formula; system; theory; remark; zero-point correction to the barrier [eV]; rate prefactor (300 °C) [s⁻¹]
inward transport of hydrogen atoms at the (100)-oriented copper surface; H_ads → H_sub for the weakest-bound of 6 adatoms per cell (10.2 atoms nm⁻²), minimum-energy sites, subsurface site taken within the first 2.15 Å, coadsorbates staying on the surface; rev-vdW-DF2; "not checked against measurements; metastable, as a structure with another adatom moved lies lower; a lower minimum on the outer side makes the barrier from there higher; rough, as the saddle is mainly a motion of other atoms; the saddle leads to a state with another adatom moved"; -0.03; 8.6e+12